Simulation summary

Measurements on CdSe (F-43m) find a Young's modulus of 53 GPa (film, on GaSb (211)B substrate, nanoindentation). Measurements on CdSe (P63mc) find a shear modulus of 15 GPa (polycrystal, 298 K). Within DFT-LDA, sphalerite-type CdSe is found to have a G_VRH of 16.52 GPa, a Young's modulus E in the Hill approximation of 45.27 GPa, a C11 of 70.93 GPa, a C12 of 51.87 GPa, a C44 of 23.87 GPa and a max. Γ phonon freq. (computed cell) of 192.4 1/cm.
Within PET-OMat-S (machine-learned potential), tetragonal In2BAsSb2 (space group I-4m2, No. 119) is found to have a G_VRH of 24.56 GPa, a Young's modulus E in the Hill approximation of 63.96 GPa, a C11 of 82.10 GPa, a C12 of 34.75 GPa, a C13 of 41.75 GPa and a C33 of 84.55 GPa.
In the lab, NbB2 (hexagonal, P6/mmm) at ambient pressure shows a Young's modulus of 650 GPa. AlB2-type NbB2 (space group P6/mmm) (at 2 GPa) was studied in PET-OMAD-S (machine-learned potential), where its G_VRH equals 188.2 GPa, its Young's modulus E in the Hill approximation equals 453.8 GPa, its C11 equals 533.8 GPa, its C12 equals 101.9 GPa, its C13 equals 177.2 GPa and its C33 equals 350.4 GPa.
rhombohedral CdHgTe2 (space group R3m, No. 160) was studied in DFT (PBEsol), where its G_VRH equals 14.10 GPa, its Young's modulus E in the Hill approximation equals 38.01 GPa, its C11 equals 65.04 GPa, its C12 equals 32.56 GPa, its C13 equals 28.21 GPa and its C33 equals 68.16 GPa.
tetragonal ZrTi2NbN4 (space group P4mm, No. 99) was studied in MACE-MPA-0 (machine-learned potential), where its G_VRH equals 117.8 GPa, its Young's modulus E in the Hill approximation equals 307.4 GPa, its C11 equals 436.7 GPa, its C12 equals 247.5 GPa, its C13 equals 143.7 GPa and its C33 equals 430.0 GPa.
In experiments on unstrained SiO2 (amorphous, fused quartz), the Young's modulus is 72.4 GPa. In experiments on unstrained SiO2 (amorphous, vitreous), the shear modulus is 31 GPa (298 K). beta-cristobalite SiO2 (space group I-42d, No. 122) (+1.5% biaxial strain in the (001) plane) was studied in DFT (PBEsol), where its G_VRH equals 28.43 GPa, its Young's modulus E in the Hill approximation equals 59.55 GPa, its C11 equals 85.36 GPa, its C12 equals -42.45 GPa and its C13 equals 12.10 GPa.
cubic TlI (space group Fm-3m, No. 225) was studied in DFT (PBE), where its G_VRH equals 5.95 GPa, its Young's modulus E in the Hill approximation equals 15.57 GPa, its C11 equals 32.16 GPa, its C12 equals 4.32 GPa and its C44 equals 3.08 GPa.
trigonal In4As3Sb (space group P3m1, No. 156) was studied in PET-OMAD-S (machine-learned potential), where its G_VRH equals 21.70 GPa, its Young's modulus E in the Hill approximation equals 56.78 GPa, its C11 equals 78.86 GPa, its C12 equals 37.72 GPa, its C13 equals 29.57 GPa and its C33 equals 92.87 GPa.